First-principles data

According to Meep, on r2SCAN+U, TiNb2O3 (P4/mmm) (gap: HSE06, wavelength: 430, period: 100, width: 30, height: 150) has a wire grid polariser extinction ratio (ER) at 430 nm of 20.3 dB and a transmittance of the wire-grid polarizer at 430 nm of 72 %.